According to DFT-r2SCAN, a (100)-oriented surface of BiNbZr3 (No. 12) (film 10.9 angstroms in thickness) has a ⟨d_NN⟩ of 2.935 Å, a height difference between the highest and lowest nuclei in the film of 10.25 Å and a shortest interatomic contact of 2.756 Å. According to DFT-r2SCAN, a (100)-oriented surface of Rh2YB2C (No. 139) (film 9.4 angstroms in thickness) has a ⟨d_NN⟩ of 1.885 Å, a height difference between the highest and lowest nuclei in the film of 7.617 Å and a shortest interatomic contact of 1.451 Å. According to DFT-r2SCAN, the (010) surface of Ti2Se3 (P21/m) (8.8 Å film) has a ⟨d_NN⟩ of 2.446 Å, a height difference between the highest and lowest nuclei in the film of 7.878 Å and a shortest interatomic contact of 2.357 Å. At the DFT-r2SCAN level, a (100)-oriented surface of Ru2LaSiAs (No. 107) (film 6.3 angstroms in thickness) shows a ⟨d_NN⟩ of 2.495 Å, a height difference between the highest and lowest nuclei in the film of 4.458 Å and a shortest interatomic contact of 2.272 Å. At the DFT-r2SCAN level, a (001)-oriented surface of dihafnium nitride (No. 58) (film 9.6 angstroms in thickness) shows a ⟨d_NN⟩ of 2.172 Å, a height difference between the highest and lowest nuclei in the film of 7.879 Å and a shortest interatomic contact of 2.066 Å. At the DFT-r2SCAN level, a (100)-oriented surface of NiPtFeMo (No. 119) (film 7.2 angstroms in thickness) (remark: doubtful) shows a ⟨d_NN⟩ of 2.530 Å, a height difference between the highest and lowest nuclei in the film of 5.612 Å and a shortest interatomic contact of 2.495 Å. At the DFT-r2SCAN level, a (110)-oriented surface of PtLaGeSi (No. 11) (film 9.0 angstroms in thickness) shows a ⟨d_NN⟩ of 2.582 Å, a height difference between the highest and lowest nuclei in the film of 7.874 Å and a shortest interatomic contact of 2.352 Å. At the DFT-r2SCAN level, a (010)-oriented surface of Sn4Au4Cu3Ag (No. 12) (film 19.6 angstroms in thickness) shows a ⟨d_NN⟩ of 2.717 Å, a height difference between the highest and lowest nuclei in the film of 17.33 Å and a shortest interatomic contact of 2.641 Å. According to DFT-r2SCAN, a (10-10)-oriented surface of Fe3VZr2 (No. 194) (film 13.0 angstroms in thickness) (remark: doubtful) has a ⟨d_NN⟩ of 2.615 Å, a height difference between the highest and lowest nuclei in the film of 11.76 Å and a shortest interatomic contact of 2.435 Å. According to DFT-r2SCAN, a (001)-oriented surface of NiPtSi (No. 129) (film 12.0 angstroms in thickness) has a ⟨d_NN⟩ of 2.366 Å, a height difference between the highest and lowest nuclei in the film of 9.988 Å and a shortest interatomic contact of 2.298 Å. According to DFT-r2SCAN, a (010)-oriented surface of SnGaAu3 (No. 11) (film 4.2 angstroms in thickness) has a ⟨d_NN⟩ of 2.689 Å, a height difference between the highest and lowest nuclei in the film of 3.195 Å and a shortest interatomic contact of 2.633 Å. According to DFT-HSE06, a (10-11)-oriented surface of Mn2MgF6 (No. 148) (film 9.2 angstroms in thickness) has a ⟨d_NN⟩ of 1.991 Å, a height difference between the highest and lowest nuclei in the film of 8.129 Å and a shortest interatomic contact of 1.956 Å. According to DFT-r2SCAN, a (100)-oriented surface of Pb5S4Te (No. 71) (film 8.5 angstroms in thickness) has a ⟨d_NN⟩ of 2.751 Å, a height difference between the highest and lowest nuclei in the film of 7.023 Å and a shortest interatomic contact of 2.692 Å. At the DFT-PBEsol level, a (0001) surface slab of Fe2Ru2V3 (thickness t ≈ 12 Å (ordered-cell indices), Cu substitution at the outermost Fe sites) shows a ⟨d_NN⟩ of 2.434 Å, a thickness excluding van der Waals radii of 10.81 Å and a first-neighbor distance from a substitutional site to the film's host atoms of 2.463 Å. At the DFT-HSE06 level, a (11-20)-oriented surface of Al3InP2Sb2 (No. 160) (film 4.2 angstroms in thickness) shows a ⟨d_NN⟩ of 2.441 Å, a height difference between the highest and lowest nuclei in the film of 2.972 Å and a shortest interatomic contact of 2.290 Å. At the DFT-PBEsol level, a (110) surface slab of Cu2Nb (film thickness ~10 Å, {100}-oriented with respect to the parent cubic axes, Ru in place of the outermost Cu) shows a ⟨d_NN⟩ of 2.569 Å, a thickness excluding van der Waals radii of 8.137 Å and a first-neighbor distance from a substitutional site to the film's host atoms of 2.589 Å. At the DFT-r2SCAN level, a (001)-oriented surface of CoIr2Ge4 (No. 12) (film 11.1 angstroms in thickness) shows a ⟨d_NN⟩ of 2.364 Å, a height difference between the highest and lowest nuclei in the film of 8.612 Å and a shortest interatomic contact of 2.337 Å. According to DFT-PBEsol, a (001) surface slab of Co7Nb2 (t ≈ 12 Å, outermost Co atoms replaced with Cu) has a ⟨d_NN⟩ of 2.397 Å, a thickness excluding van der Waals radii of 10.07 Å and a first-neighbor distance from a substitutional site to the film's host atoms of 2.476 Å. According to DFT-r2SCAN, a (100)-oriented surface of Zr5Mg4 (No. 139) (film 18.8 angstroms in thickness) has a ⟨d_NN⟩ of 3.055 Å, a height difference between the highest and lowest nuclei in the film of 17.23 Å and a shortest interatomic contact of 2.847 Å. According to rVV10, a 2D sheet of orthorhombic copper metagermanate (1-layer-thick film) (remark: not the ground state) has a ⟨d_NN⟩ of 1.826 Å, a thickness excluding van der Waals radii of 6.456 Å, a lattice parameter along the a axis of 2.973 Å and a lattice constant b of 7.650 Å. At the DFT-r2SCAN level, the (100) surface of Au2PdSn (I-4m2) (8.2 Å film) shows a ⟨d_NN⟩ of 2.819 Å, a height difference between the highest and lowest nuclei in the film of 6.418 Å and a shortest interatomic contact of 2.739 Å. According to DFT-r2SCAN, a (10-10)-oriented surface of Zn3Ni2PtZr3 (No. 189) (film 12.0 angstroms in thickness) has a ⟨d_NN⟩ of 2.558 Å, a height difference between the highest and lowest nuclei in the film of 10.48 Å and a shortest interatomic contact of 2.486 Å. At the DFT-r2SCAN level, a (100)-oriented surface of NbTa6 (No. 12) (film 10.3 angstroms in thickness) shows a ⟨d_NN⟩ of 2.764 Å, a height difference between the highest and lowest nuclei in the film of 8.991 Å and a shortest interatomic contact of 2.649 Å. At the DFT-r2SCAN level, a (10-10)-oriented surface of Co5Mo (No. 189) (film 15.1 angstroms in thickness) (remark: doubtful) shows a ⟨d_NN⟩ of 2.451 Å, a height difference between the highest and lowest nuclei in the film of 13.81 Å and a shortest interatomic contact of 2.354 Å. At the DFT-r2SCAN level, the (110) surface of Ta8Cr (I4/mmm) (13.8 Å film) shows a ⟨d_NN⟩ of 2.740 Å, a height difference between the highest and lowest nuclei in the film of 11.44 Å and a shortest interatomic contact of 2.611 Å. According to DFT-r2SCAN, a (001)-oriented surface of Sn2InNi8 (No. 71) (film 10.9 angstroms in thickness) has a ⟨d_NN⟩ of 2.507 Å, a height difference between the highest and lowest nuclei in the film of 9.184 Å and a shortest interatomic contact of 2.480 Å. At the DFT-r2SCAN level, a (001)-oriented surface of InBa2O4 (No. 139) (film 13.2 angstroms in thickness) shows a ⟨d_NN⟩ of 2.288 Å, a height difference between the highest and lowest nuclei in the film of 10.92 Å and a shortest interatomic contact of 2.114 Å. According to DFT-r2SCAN, the (11-20) surface of Sr2PdZn (R3m) (8.8 Å film) has a ⟨d_NN⟩ of 2.803 Å, a height difference between the highest and lowest nuclei in the film of 6.732 Å and a shortest interatomic contact of 2.458 Å. According to DFT-r2SCAN, a (100)-oriented surface of Ni5Ge (No. 12) (film 7.4 angstroms in thickness) has a ⟨d_NN⟩ of 2.390 Å, a height difference between the highest and lowest nuclei in the film of 5.954 Å and a shortest interatomic contact of 2.349 Å. At the DFT-r2SCAN level, a (101)-oriented surface of W5Ta4 (No. 139) (film 9.1 angstroms in thickness) shows a ⟨d_NN⟩ of 2.648 Å, a height difference between the highest and lowest nuclei in the film of 7.849 Å and a shortest interatomic contact of 2.581 Å. At the DFT-r2SCAN level, a (11-20)-oriented surface of AlIn3As2Sb2 (No. 156) (film 10.9 angstroms in thickness) shows a ⟨d_NN⟩ of 2.628 Å, a height difference between the highest and lowest nuclei in the film of 9.835 Å and a shortest interatomic contact of 2.395 Å. At the DFT-r2SCAN level, a (10-11)-oriented surface of PdPt2Si4 (No. 166) (film 9.9 angstroms in thickness) shows a ⟨d_NN⟩ of 2.424 Å, a height difference between the highest and lowest nuclei in the film of 8.230 Å and a shortest interatomic contact of 2.381 Å.